DFT (r2SCAN) run on InSn(112̄0) slab (No. 187), 9.7 Å film (remark: doubtful) finished: density of states within about 0.2 eV of the Fermi level = 0.562 states/eV per atom
DFT-PBEsol run on ordered Mg₀.₄Cd₀.₆Se₀.₁S₀.₃Te₀.₆ (No. 5) finished: volume = 30.2 Å³/atom
DD-r²SCANH run on Ag₃NbS₂Se₂ (No. 35) finished: calculated widest gap near the Fermi level = 2.845 eV, calculated gap between filled and empty levels = 2.845 eV
PET-MAD-S 1.6 (machine-learned potential) run on Pt4PdZn5 (P4/mmm), (110) surface, 8.0 Å film finished: surface energy = 1.63 J/m2
SevenNet-0 (machine-learned potential) run on NbTi₃O₈ (No. 25), N replacing O (site 2 of 6), 1 in 16 finished: substitution energy = 2.96 eV
DFT-PBEsol run on BeAg2SnTe4 (I-42m) finished: volume = 29.4 Å³/atom
DFT (LDA) run on In₂AlAs₂Sb(010) slab (No. 8), 8.6 Å film (remark: doubtful: it includes the strain energy of another functional's geometry) finished: surface energy = 0.62 J/m2
DFT-PBEsol run on BaVF₆ (No. 166) (remark: doubtful: the cell is unstable against strain in DFT) finished: elastic constant C11 = 29.75 GPa, elastic constant C12 = 106.2 GPa, elastic constant C13 = 32.32 GPa, elastic constant C33 = 109.8 GPa, elastic constant C44 = -34.14 GPa
MS0 run on BaNiSb (P213), (001) surface, 13.6 Å film finished: work function = 3.04 eV
hybrid DFT (HSE06) run on Hf₅Ru₄Co(110) slab (No. 123), 6.8 Å film finished: calculated band gap = 0.00 eV
HISS+SOC run on CaLaS₂(110) slab (No. 123), 14.3 Å film finished: calculated band gap = 0.00 eV
SOGGA run on HfAuIn (I4/mmm), (110) surface, 4.8 Å film finished: work function = 4.21 eV
hybrid DFT (HSE06) run on Ni₆AgS₈ (No. 148), neutral S self-interstitial, 30-atom cell finished: density of states within about 0.4 eV of the Fermi level = 0.343 states/eV per atom
r²SCAN0 run on K₂CdSnS₄ (No. 5), I replacing S (site 2 of 2), 6.25% I finished: calculated gap between filled and empty levels = 2.039 eV, net spin moment of the cell = 1 μB, largest spin moment on one atom = 0.267 μB
PET-OMAD-S (machine-learned potential) run on ordered Mg₀.₅Hg₀.₅S(010) slab (No. 8), 3.8 Å film finished: surface energy = 0.34 J/m2
DFT (r2SCAN) run on RhGa₄Al (No. 140), Fe replacing Al, 12.5% Fe finished: lattice constant a = 6.353 Å, lattice constant c = 9.717 Å, mean distance from the doped site to its 2 nearest neighbours = 2.521 Å, change in volume per atom = -0.533 %